DFT results

With PBEsol on rescaled r²SCAN geometries, we obtain for interstitial nitrogen diffusion in CW₂ in P-31m (host C pushed off its site and replaced by N in the relaxed initial state) (remark: not checked against measurements; the lowest interstitial has a host atom off its site, which may take a high barrier to reach; in the undisturbed crystal it would dissolve less, bind to vacancies more strongly and perhaps move faster; reaching this path from the most stable site may cost more) a migration barrier for diffusion within the (001) plane (without zero-point energy) of 1.28 eV and a migration barrier for diffusion within the (001) plane (with zero-point energy from r2SCAN) of 1.26 eV.
With DFT-r2SCAN, we obtain for interstitial sulfur diffusion in Ti in P6₃/mmc (remark: not checked against measurements) a migration barrier for diffusion within the (001) plane (without zero-point energy) of 1.18 eV and a migration barrier for diffusion within the (001) plane (with zero-point energy) of 1.15 eV.
With PBEsol on rescaled r²SCAN geometries, we obtain for interstitial helium diffusion in AlCTi₂ in P6₃/mmc (remark: not checked against measurements) a migration barrier for diffusion within the (001) plane (without zero-point energy) of 0.32 eV and a migration barrier for diffusion within the (001) plane (with zero-point energy from r2SCAN) of 0.32 eV.
Calculations on interstitial sulfur diffusion in NTa in P-6m2 (host N pushed off its site and replaced by S in the relaxed initial state) with r²SCAN+rVV10 on rescaled r²SCAN geometries (remark: not checked against measurements; the small cell strains the interstitial, raising its energy; the small cell strains the saddle, raising its energy; a lower path may have been missed) yield a migration barrier for diffusion within the (001) plane (without zero-point energy) of 4.94 eV and a migration barrier for diffusion within the (001) plane (with zero-point energy from r2SCAN) of 4.91 eV.
Calculations on interstitial hydrogen diffusion in MoSi₂ in I4/mmm with r²SCAN+rVV10 on rescaled r²SCAN geometries (remark: not checked against measurements) yield a migration barrier for diffusion within the (001) plane (without zero-point energy) of 0.37 eV and a migration barrier for diffusion within the (001) plane (with zero-point energy from r2SCAN) of 0.37 eV.